Computed values

tetragonal Ca₂InBi₅ [I4/mmm], neutral antisite calcium on the bismuth sublattice (next to 6 Bi, 4 Ca and 2 In), 32-site supercell; AM05; density of states within about 0.4 eV of the Fermi level: 0.522 states/eV per atom
trigonal CoS [P-3m1], substitutional nickel on the cobalt site, 1 of 18 replaced; BLYP; density of states within about 0.4 eV of the Fermi level: 0.779 states/eV per atom
cubic PtZn₇ [Fm-3m], substitutional gold on the platinum site, 1 of 4 replaced; GAM; density of states within about 0.4 eV of the Fermi level: 0.291 states/eV per atom
NbW2SnS8 [P3m1], neutral S vacancy (site 1 of 8), 36-atom cell; optB88-vdW; density of states within about 0.4 eV of the Fermi level: 0.285 states/eV per atom